Simulation summary

compound  symmetry  functional  formation energy per atom [eV atom⁻¹]
RbNaBe<sub>2</sub>Sb<sub>2</sub>  P-3m1  DFT-r2SCAN  -0.32